First-principles data

* Pd3Au3Sn2 (R-3m): DFT (PBEsol) (remark: doubtful: it includes the strain energy of another functional's geometry) enthalpy of formation -0.24 eV/atom
* rhombohedral BAlAsSb (R3m, no. 160): DFT (PBE) enthalpy of formation 0.03 eV/atom
* tetragonal ordered In0.25Ga0.75As (P-4m2, no. 115): SCAN enthalpy of formation -0.35 eV/atom
* AlBN2 (P-6m2): rSCAN (remark: doubtful: it includes the strain energy of another functional's geometry) enthalpy of formation -0.60 eV/atom
* Li2TaSbO6 (R-3): DFT (PBE) enthalpy of formation -2.19 eV/atom
* trigonal Ga2InN3 (P-3m1, no. 164): PET-OMat-S (machine-learned potential) enthalpy of formation 0.11 eV/atom
* WGa2B2 (Imm2): DFT (PBE) enthalpy of formation 0.28 eV/atom
* orthorhombic Na4SbVAs4 (I222, no. 23): MS2 (remark: doubtful: it includes the strain energy of another functional's geometry) enthalpy of formation -0.33 eV/atom
* trigonal Sn2GeGa5 (P3m1, no. 156): MS2 (remark: doubtful: it includes the strain energy of another functional's geometry) enthalpy of formation 0.13 eV/atom
* orthorhombic ordered PbS0.5Se0.5 (Pmn21, no. 31): DFT (LDA) enthalpy of formation -0.67 eV/atom
* hexagonal CaInAs (P63/mmc, no. 194): MACE-MPA-0 (machine-learned potential) enthalpy of formation -0.45 eV/atom
* Au2PbS3 (Cc): PET-OMat-S (machine-learned potential) enthalpy of formation -0.07 eV/atom